crystal & symmetry & case & method & remark & result \\
\hline
LaPt$_{2}$B$_{2}$C & I4/mmm & r2SCAN-relaxed structure & HSE06 + Boltzmann transport with a constant mean free path & the same calculation in r2SCAN missed its lab check & ordinary weak-field Hall coefficient at 295 K (negative if electron-like) (field along a) -1.96 ×10⁻¹⁰ m³/C; ordinary weak-field Hall coefficient at 295 K (negative if electron-like) (field along c) -3.19 ×10⁻¹⁰ m³/C; ordinary weak-field Hall coefficient at 295 K (negative if electron-like) (averaged over directions) -2.37 ×10⁻¹⁰ m³/C \\
Mo3Ni2N & P4132 & r2SCAN structure & r²SCAN + Boltzmann transport with a constant relaxation time & this method missed its lab check on Hall coefficients for a constant mean free path; may not be converged & ordinary weak-field Hall coefficient at 295 K (negative if electron-like) 1.70 ×10⁻¹⁰ m³/C \\
ScIr$_{3}$B$_{4}$ & P6$_{3}$/m & r2SCAN-relaxed structure & r²SCAN + Boltzmann transport with a constant mean free path & this method missed its lab check & ordinary weak-field Hall coefficient at 295 K (negative if electron-like) (field along a) 28.2 ×10⁻¹⁰ m³/C; ordinary weak-field Hall coefficient at 295 K (negative if electron-like) (field along c) 14.3 ×10⁻¹⁰ m³/C; ordinary weak-field Hall coefficient at 295 K (negative if electron-like) (averaged over directions) 23.5 ×10⁻¹⁰ m³/C \\
La$_{2}$TeI$_{2}$ & R-3m & r2SCAN-relaxed structure & PBEsol + Boltzmann transport with a constant mean free path & the same calculation in r2SCAN missed its lab check; without dispersion, so weakly bound layers or chains may lie too far apart; the mean Hall coefficient's sign depends on the scattering that is assumed; so anisotropic that a polycrystal's value can lie far from the mean; numerically unsure, as it hardly conducts in one direction & ordinary weak-field Hall coefficient at 295 K (negative if electron-like) (field along a) -7.37 ×10⁻¹⁰ m³/C; ordinary weak-field Hall coefficient at 295 K (negative if electron-like) (field along c) -8.31 ×10⁻¹⁰ m³/C; ordinary weak-field Hall coefficient at 295 K (negative if electron-like) (averaged over directions) -7.68 ×10⁻¹⁰ m³/C \\